Relaxed structures from a DFT study of interstitial Ge at the perfect screw dislocation in Ge (Fd-3m)

They can include metastable forms and reference structures, such as a clean host or a free molecule. Learned potentials proposed many of the starting structures, and made any amorphous part.

The defect in the dipole's cell (Ge577, charge -1, net moment 1 μB), relaxed in r2SCAN:
577
Lattice="21.2816 -19.7002 2.0054 20.7081 19.7002 -2.014 0 0 16.0607" pbc="T T T"
Ge 30.171 10.243 -1.012
Ge 27.839 9.464 -0.784
Ge 13.867 6.905 -0.661
Ge 13.871 9.365 -0.727
Ge 25.524 6.182 -0.568
Ge 16.189 10.207 -0.583
Ge 23.175 10.286 -0.571
Ge 25.488 13.593 -0.615
Ge 18.553 6.137 -0.489
Ge 20.867 6.983 -0.481
Ge 20.857 9.442 -0.525
Ge 16.187 12.668 -0.549
Ge 23.168 12.748 -0.518
Ge 18.502 13.51 -0.472
Ge 18.585 3.679 -0.342
Ge 18.477 15.969 -0.336
Ge 20.783 16.824 -0.314
Ge 20.716 19.28 -0.06
Ge 14.188 -0.477 0.048
Ge 33.922 0.343 -0.036
Ge 16.445 0.375 -0.034
Ge 40.81 0.406 -0.005
Ge 27.92 -0.381 0.068
Ge 5.84 0.473 0.084
Ge 25.753 -3.659 0.419
Ge 14.114 -2.941 0.373
Ge 5.715 2.921 0.373
Ge 36.073 3.629 0.402
Ge 33.754 2.78 0.533
Ge 28.071 -2.812 0.583
Ge 8.047 3.67 0.63
Ge 11.825 -6.301 0.744
Ge 11.836 -3.881 0.666
Ge 8.046 6.149 0.734
Ge 30.1 0.482 0.765
Ge 30.47 -6.971 0.885
Ge 31.335 6.949 0.862
Ge 31.352 9.414 0.941
Ge 30.464 -9.437 0.959
Ge 10.363 9.415 1.016
Ge 9.472 -6.995 1.079
Ge 10.361 6.949 1.095
Ge 32.799 -6.206 1.25
Ge 28.996 3.782 1.203
Ge 28.99 6.221 1.19
Ge 12.704 10.173 1.247
Ge 32.797 -3.742 1.345
Ge 26.673 10.295 1.267
Ge 26.673 12.761 1.337
Ge 7.067 -2.776 1.435
Ge 12.754 2.796 1.406
Ge 15.053 6.101 1.395
Ge 24.355 7.009 1.447
Ge 17.364 9.4 1.44
Ge 24.349 9.47 1.417
Ge 15.072 3.641 1.549
Ge 22.038 6.169 1.535
Ge 17.372 6.941 1.492
Ge 19.681 10.243 1.482
Ge 19.672 12.701 1.526
Ge 15.02 13.477 1.454
Ge 21.985 13.547 1.514
Ge 4.751 -3.639 1.557
Ge 35.116 -2.94 1.603
Ge 26.705 2.908 1.595
Ge 10.757 -0.57 1.674
Ge 19.754 2.857 1.703
Ge 22.059 3.709 1.675
Ge 21.954 16.005 1.659
Ge 35.068 -0.488 1.937
Ge 26.628 0.445 1.946
Ge 17.528 -0.457 2.038
Ge 24.368 -0.4 2.015
Ge 2.291 0.441 1.984
Ge 12.973 0.368 1.965
Ge 19.823 0.402 1.985
Ge 37.361 0.373 2.012
Ge 6.979 -0.341 2.112
Ge 20.04 -16.839 2.27
Ge 22.346 -15.983 2.294
Ge 22.234 -3.7 2.311
Ge 17.592 -2.914 2.279
Ge 22.321 -13.524 2.432
Ge 19.954 -7.002 2.441
Ge 15.285 -3.76 2.383
Ge 24.539 -2.847 2.358
Ge 37.266 2.824 2.352
Ge 4.544 3.742 2.387
Ge 17.654 -12.765 2.474
Ge 24.636 -12.683 2.51
Ge 17.646 -10.305 2.526
Ge 24.635 -10.222 2.546
Ge 19.964 -9.461 2.484
Ge 15.297 -6.218 2.522
Ge 22.267 -6.157 2.453
Ge 15.333 -13.606 2.565
Ge 26.958 -6.916 2.627
Ge 10.626 -2.896 2.612
Ge 12.978 -9.508 2.729
Ge 26.952 -9.376 2.689
Ge 12.985 -7.056 2.738
Ge 29.31 -3.638 2.707
Ge 32.526 3.646 2.666
Ge 29.297 -6.116 2.825
Ge 9.202 3.005 2.763
Ge 32.533 6.114 2.798
Ge 9.106 0.595 3.047
Ge 30.172 10.26 3.006
Ge 33.995 -7.08 3.249
Ge 8.299 -6.132 3.157
Ge 30.009 0.635 3.238
Ge 30.157 3.057 3.223
Ge 11.551 6.109 3.173
Ge 27.832 7.028 3.244
Ge 27.836 9.484 3.249
Ge 8.316 -3.657 3.28
Ge 31.63 -2.885 3.341
Ge 11.553 3.64 3.317
Ge 13.876 9.374 3.299
Ge 13.879 6.915 3.365
Ge 16.195 10.207 3.435
Ge 23.172 10.279 3.44
Ge 25.484 13.58 3.388
Ge 18.545 6.13 3.526
Ge 25.516 6.199 3.453
Ge 20.861 6.976 3.533
Ge 20.854 9.436 3.489
Ge 16.192 12.665 3.468
Ge 23.165 12.739 3.493
Ge 18.505 13.512 3.545
Ge 36.29 -3.764 3.6
Ge 3.549 -2.836 3.627
Ge 16.262 2.817 3.621
Ge 25.524 3.74 3.585
Ge 38.597 -2.915 3.7
Ge 23.22 2.896 3.708
Ge 18.574 3.67 3.672
Ge 18.483 15.971 3.683
Ge 20.786 16.826 3.706
Ge 38.571 -0.457 3.958
Ge 3.385 -0.391 3.979
Ge 20.979 -0.423 4.022
Ge 27.878 -0.341 3.974
Ge 16.306 0.37 3.994
Ge 23.251 0.441 3.991
Ge 33.982 0.38 4.021
Ge 40.861 0.403 4
Ge 20.723 19.28 3.989
Ge 13.988 -0.492 4.102
Ge 5.642 0.46 4.061
Ge 23.522 -16.806 4.274
Ge 18.868 -16.026 4.316
Ge 18.759 -3.734 4.306
Ge 21.062 -2.878 4.283
Ge 31.781 -0.583 4.342
Ge 18.786 -6.192 4.441
Ge 25.738 -3.643 4.435
Ge 14.113 -2.941 4.389
Ge 5.714 2.923 4.389
Ge 36.074 3.647 4.422
Ge 18.835 -13.566 4.459
Ge 25.808 -13.501 4.521
Ge 21.15 -12.719 4.451
Ge 21.141 -10.259 4.494
Ge 23.459 -9.416 4.538
Ge 16.473 -7.032 4.517
Ge 23.451 -6.955 4.488
Ge 14.158 -12.789 4.621
Ge 16.476 -9.491 4.55
Ge 25.77 -6.109 4.588
Ge 11.78 -3.691 4.643
Ge 28.054 -2.783 4.566
Ge 33.755 2.809 4.56
Ge 28.129 -12.686 4.696
Ge 14.16 -10.334 4.689
Ge 28.13 -10.228 4.712
Ge 11.78 -6.171 4.745
Ge 7.993 3.859 4.685
Ge 8.002 6.279 4.764
Ge 30.469 -6.986 4.897
Ge 31.346 6.961 4.876
Ge 30.46 -9.447 4.968
Ge 10.366 9.425 5.028
Ge 31.353 9.424 4.955
Ge 9.466 -6.973 5.104
Ge 10.357 6.965 5.101
Ge 32.826 -6.299 5.226
Ge 29.006 6.223 5.226
Ge 32.828 -3.876 5.292
Ge 28.994 3.777 5.3
Ge 12.703 10.191 5.273
Ge 26.657 10.317 5.286
Ge 7.076 -2.816 5.417
Ge 15.052 6.086 5.417
Ge 24.342 9.475 5.434
Ge 26.657 12.772 5.359
Ge 12.765 2.758 5.455
Ge 17.371 6.934 5.512
Ge 24.345 7.017 5.467
Ge 17.365 9.396 5.459
Ge 19.684 10.241 5.499
Ge 19.677 12.702 5.542
Ge 15.022 13.48 5.467
Ge 21.993 13.55 5.529
Ge 4.757 -3.66 5.56
Ge 35.11 -2.938 5.602
Ge 26.689 2.934 5.603
Ge 15.081 3.62 5.576
Ge 22.032 6.173 5.552
Ge 9.073 0.55 5.689
Ge 19.75 2.859 5.719
Ge 22.054 3.714 5.695
Ge 21.964 16.01 5.675
Ge 35.184 -0.473 5.941
Ge 26.714 0.479 5.942
Ge 17.534 -0.457 6.008
Ge 6.857 -0.387 5.978
Ge 24.43 -0.382 6.021
Ge 19.816 0.404 5.983
Ge 37.448 0.374 6.01
Ge 12.854 0.323 6.132
Ge 2.307 0.439 6.054
Ge 20.051 -16.843 6.284
Ge 22.355 -15.992 6.307
Ge 22.239 -3.689 6.329
Ge 17.588 -2.911 6.289
Ge 22.328 -13.532 6.446
Ge 15.284 -3.761 6.404
Ge 24.545 -2.831 6.38
Ge 37.279 2.819 6.357
Ge 4.544 3.742 6.4
Ge 17.658 -12.754 6.492
Ge 24.642 -12.69 6.526
Ge 17.65 -10.295 6.543
Ge 19.967 -9.453 6.502
Ge 19.958 -6.995 6.46
Ge 15.301 -6.218 6.53
Ge 22.272 -6.148 6.471
Ge 15.34 -13.593 6.59
Ge 24.633 -10.232 6.561
Ge 26.949 -6.952 6.634
Ge 9.202 2.874 6.631
Ge 12.976 -9.494 6.715
Ge 26.958 -9.417 6.697
Ge 12.979 -7.035 6.703
Ge 29.264 -3.67 6.69
Ge 32.51 3.643 6.684
Ge 29.274 -6.139 6.83
Ge 10.629 -3.022 6.777
Ge 32.524 6.117 6.817
Ge 31.745 -0.638 6.908
Ge 30.17 10.257 7.022
Ge 10.725 -0.613 7.064
Ge 8.278 -6.128 7.183
Ge 31.619 -3.043 7.221
Ge 11.529 6.109 7.18
Ge 27.819 7.062 7.249
Ge 33.992 -7.061 7.282
Ge 8.277 -3.658 7.328
Ge 30.164 2.957 7.268
Ge 11.513 3.635 7.3
Ge 13.872 9.364 7.311
Ge 27.829 9.503 7.256
Ge 13.868 6.905 7.375
Ge 16.19 10.207 7.449
Ge 25.488 13.593 7.418
Ge 18.555 6.138 7.546
Ge 25.513 6.209 7.467
Ge 20.858 9.443 7.508
Ge 23.176 10.288 7.461
Ge 16.187 12.668 7.483
Ge 23.168 12.749 7.515
Ge 36.289 -3.762 7.598
Ge 3.569 -2.839 7.635
Ge 16.283 2.823 7.65
Ge 25.531 3.754 7.612
Ge 20.868 6.984 7.554
Ge 18.503 13.509 7.559
Ge 38.594 -2.913 7.715
Ge 23.227 2.899 7.722
Ge 18.587 3.68 7.695
Ge 18.478 15.968 7.696
Ge 20.783 16.824 7.718
Ge 33.848 0.312 7.899
Ge 38.562 -0.458 7.99
Ge 3.526 -0.391 8.01
Ge 20.973 -0.416 8.034
Ge 27.787 -0.37 8.021
Ge 16.448 0.378 8.005
Ge 23.268 0.443 7.998
Ge 40.835 0.406 8.023
Ge 30 0.616 8.012
Ge 20.716 19.28 7.979
Ge 14.191 -0.475 8.083
Ge 5.843 0.473 8.117
Ge 23.52 -16.804 8.301
Ge 18.875 -16.021 8.326
Ge 18.759 -3.724 8.32
Ge 21.065 -2.871 8.302
Ge 25.743 -3.655 8.447
Ge 14.116 -2.938 8.406
Ge 5.716 2.922 8.405
Ge 36.064 3.618 8.42
Ge 18.84 -13.563 8.471
Ge 25.811 -13.5 8.546
Ge 21.154 -12.719 8.461
Ge 21.144 -10.26 8.507
Ge 16.467 -7.029 8.535
Ge 23.451 -6.957 8.503
Ge 18.782 -6.184 8.457
Ge 33.745 2.753 8.54
Ge 14.148 -12.773 8.637
Ge 16.473 -9.488 8.567
Ge 23.46 -9.417 8.552
Ge 25.77 -6.119 8.597
Ge 28.056 -2.8 8.582
Ge 14.146 -10.305 8.701
Ge 11.837 -3.876 8.698
Ge 8.049 3.672 8.661
Ge 28.124 -12.665 8.764
Ge 28.126 -10.212 8.758
Ge 11.827 -6.295 8.776
Ge 8.047 6.151 8.765
Ge 30.465 -6.979 8.905
Ge 31.352 6.972 8.898
Ge 30.464 -9.443 8.984
Ge 10.36 9.421 9.045
Ge 31.359 9.432 8.974
Ge 9.473 -6.984 9.111
Ge 10.361 6.954 9.124
Ge 32.799 -6.219 9.235
Ge 28.996 6.284 9.223
Ge 32.805 -3.765 9.304
Ge 28.994 3.866 9.289
Ge 12.696 10.197 9.274
Ge 26.671 10.306 9.314
Ge 12.753 2.798 9.438
Ge 15.052 6.105 9.43
Ge 26.672 12.769 9.376
Ge 7.067 -2.775 9.467
Ge 17.371 6.943 9.525
Ge 24.353 7.018 9.489
Ge 17.363 9.403 9.474
Ge 24.347 9.477 9.453
Ge 19.68 10.245 9.515
Ge 15.013 13.485 9.48
Ge 21.983 13.548 9.547
Ge 4.752 -3.639 9.59
Ge 35.115 -2.943 9.605
Ge 26.716 2.928 9.609
Ge 15.072 3.644 9.584
Ge 22.039 6.171 9.571
Ge 19.67 12.703 9.56
Ge 10.756 -0.568 9.706
Ge 19.763 2.858 9.739
Ge 22.069 3.711 9.717
Ge 21.951 16.005 9.693
Ge 35.046 -0.49 9.897
Ge 24.426 -0.373 10.049
Ge 2.291 0.44 10.02
Ge 12.972 0.37 9.997
Ge 19.836 0.405 10.032
Ge 37.349 0.369 9.996
Ge 26.706 0.478 10.033
Ge 17.538 -0.454 10.077
Ge 6.979 -0.34 10.146
Ge 20.046 -16.839 10.3
Ge 22.349 -15.982 10.325
Ge 22.25 -3.688 10.344
Ge 17.597 -2.911 10.314
Ge 15.289 -3.756 10.416
Ge 24.556 -2.824 10.394
Ge 37.26 2.818 10.372
Ge 4.545 3.743 10.418
Ge 22.322 -13.524 10.463
Ge 17.654 -12.766 10.503
Ge 24.636 -12.683 10.541
Ge 19.967 -9.458 10.515
Ge 19.96 -6.997 10.472
Ge 22.275 -6.148 10.486
Ge 30.175 0.588 10.486
Ge 15.332 -13.611 10.592
Ge 17.648 -10.304 10.557
Ge 24.634 -10.222 10.576
Ge 15.302 -6.213 10.554
Ge 10.627 -2.893 10.645
Ge 26.95 -9.378 10.718
Ge 26.953 -6.921 10.654
Ge 29.287 -3.656 10.714
Ge 32.543 3.635 10.664
Ge 12.985 -9.497 10.762
Ge 12.989 -7.047 10.769
Ge 29.288 -6.127 10.843
Ge 9.201 3.007 10.795
Ge 32.541 6.105 10.827
Ge 30.176 10.26 11.043
Ge 9.106 0.597 11.08
Ge 8.3 -6.129 11.192
Ge 30.211 2.938 11.174
Ge 11.549 6.115 11.204
Ge 33.979 -7.048 11.276
Ge 8.317 -3.655 11.313
Ge 31.629 -2.968 11.276
Ge 11.552 3.644 11.347
Ge 27.842 7.024 11.296
Ge 13.866 9.394 11.33
Ge 27.843 9.482 11.29
Ge 13.874 6.93 11.395
Ge 25.483 13.581 11.426
Ge 25.523 6.2 11.487
Ge 20.853 9.437 11.521
Ge 16.19 10.216 11.465
Ge 23.171 10.28 11.477
Ge 16.181 12.676 11.499
Ge 23.164 12.74 11.527
Ge 36.277 -3.755 11.62
Ge 25.556 3.743 11.623
Ge 18.545 6.131 11.558
Ge 20.861 6.978 11.566
Ge 18.497 13.517 11.575
Ge 38.586 -2.91 11.725
Ge 3.547 -2.836 11.66
Ge 16.264 2.817 11.651
Ge 23.248 2.894 11.744
Ge 18.576 3.671 11.704
Ge 18.47 15.977 11.713
Ge 20.776 16.828 11.736
Ge 31.79 -0.595 11.795
Ge 38.528 -0.453 11.978
Ge 3.382 -0.392 12.014
Ge 28.197 -0.296 11.987
Ge 16.306 0.37 12.026
Ge 23.308 0.439 12.039
Ge 33.984 0.368 11.996
Ge 40.832 0.402 12.028
Ge 20.701 19.282 12.018
Ge 13.988 -0.491 12.133
Ge 21.02 -0.418 12.061
Ge 5.64 0.46 12.095
Ge 23.522 -16.806 12.306
Ge 18.863 -16.027 12.341
Ge 18.77 -3.731 12.337
Ge 21.076 -2.874 12.318
Ge 14.113 -2.94 12.42
Ge 5.714 2.924 12.421
Ge 36.065 3.634 12.445
Ge 18.834 -13.566 12.488
Ge 21.15 -12.717 12.48
Ge 21.144 -10.255 12.525
Ge 16.477 -7.031 12.548
Ge 23.465 -6.943 12.519
Ge 18.792 -6.189 12.472
Ge 25.782 -3.613 12.463
Ge 25.809 -13.499 12.552
Ge 14.161 -12.791 12.649
Ge 16.479 -9.49 12.58
Ge 23.464 -9.408 12.569
Ge 25.787 -6.088 12.618
Ge 28.116 -2.751 12.605
Ge 33.746 2.787 12.573
Ge 28.13 -12.682 12.727
Ge 14.164 -10.335 12.718
Ge 28.131 -10.223 12.743
Ge 11.781 -3.691 12.674
Ge 7.992 3.862 12.716
Ge 11.782 -6.17 12.777
Ge 8.002 6.282 12.795
Ge 30.465 -6.973 12.926
Ge 31.349 6.936 12.907
Ge 30.46 -9.437 12.998
Ge 31.357 9.404 12.986
Ge 9.468 -6.973 13.137
Ge 10.357 6.973 13.132
Ge 10.364 9.435 13.06
Ge 29.032 6.129 13.24
Ge 32.811 -6.249 13.257
Ge 32.809 -3.811 13.322
Ge 29.074 3.643 13.348
Ge 12.694 10.218 13.306
Ge 26.661 10.309 13.323
Ge 7.075 -2.816 13.449
Ge 15.05 6.088 13.442
Ge 26.658 12.766 13.393
Ge 12.763 2.759 13.484
Ge 17.368 6.937 13.54
Ge 24.35 7.009 13.501
Ge 17.362 9.399 13.487
Ge 24.344 9.469 13.467
Ge 19.681 10.244 13.528
Ge 15.014 13.489 13.502
Ge 4.756 -3.659 13.594
Ge 35.104 -2.934 13.633
Ge 26.73 2.906 13.633
Ge 15.079 3.621 13.601
Ge 22.035 6.17 13.582
Ge 19.673 12.705 13.57
Ge 21.99 13.552 13.559
Ge 30.483 0.298 13.656
Ge 9.073 0.551 13.72
Ge 19.755 2.858 13.746
Ge 22.062 3.711 13.721
Ge 21.961 16.012 13.703
Ge 17.54 -0.459 14.034
Ge 35.115 -0.477 13.973
Ge 6.857 -0.387 14.009
Ge 19.824 0.402 14.006
Ge 37.394 0.369 14.04
Ge 26.868 0.452 13.954
Ge 24.529 -0.375 14.068
Ge 2.292 0.439 14.085
Ge 12.85 0.324 14.16
Ge 20.042 -16.844 14.312
Ge 22.349 -15.993 14.336
Ge 17.589 -2.913 14.317
Ge 15.284 -3.763 14.433
Ge 22.259 -3.686 14.358
Ge 24.57 -2.825 14.41
Ge 37.266 2.817 14.388
Ge 4.541 3.742 14.43
Ge 22.326 -13.532 14.476
Ge 17.653 -12.759 14.521
Ge 19.968 -9.454 14.533
Ge 19.963 -6.994 14.491
Ge 22.279 -6.146 14.502
Ge 15.335 -13.604 14.619
Ge 24.641 -12.688 14.556
Ge 17.65 -10.299 14.574
Ge 24.635 -10.229 14.591
Ge 15.3 -6.222 14.56
Ge 12.976 -9.503 14.745
Ge 26.96 -9.411 14.728
Ge 12.979 -7.042 14.733
Ge 26.957 -6.943 14.666
Ge 29.279 -3.655 14.738
Ge 9.202 2.875 14.661
Ge 32.503 3.576 14.705
Ge 10.627 -3.023 14.807
Ge 29.282 -6.127 14.867
Ge 32.51 6.067 14.85
Ge 10.723 -0.614 15.094
Ge 8.278 -6.13 15.215
Ge 11.529 6.11 15.209
Ge 33.973 -7.023 15.322
Ge 31.629 -3.038 15.307
Ge 30.234 2.646 15.315
Ge 11.512 3.636 15.33
Ge 27.84 7.009 15.261
Ge 8.277 -3.66 15.359
Ge 31.757 -0.642 15.517
Ge 36.275 -3.753 15.639
Ge 25.541 3.722 15.635
Ge 38.582 -2.908 15.749
Ge 3.566 -2.836 15.665
Ge 16.281 2.821 15.674
Ge 23.228 2.891 15.748
Ge 38.526 -0.454 16.025
Ge 3.522 -0.389 16.036
Ge 23.275 0.434 16.006
Ge 20.975 -0.423 16.053
Ge 23.515 -16.803 16.33
Ge 18.758 -3.729 16.348
Ge 21.065 -2.877 16.325
Ge 18.865 -16.025 16.357
Ge 18.836 -13.567 16.501
Ge 21.15 -12.722 16.491
Ge 21.143 -10.263 16.537
Ge 23.453 -6.96 16.534
Ge 18.779 -6.19 16.486
Ge 25.81 -13.5 16.576
Ge 16.467 -9.498 16.597
Ge 23.459 -9.419 16.582
Ge 16.464 -7.036 16.564
Ge 25.773 -6.121 16.631
Ge 14.133 -12.796 16.668
Ge 14.139 -10.323 16.731
Ge 28.123 -12.663 16.795
Ge 28.128 -10.209 16.789
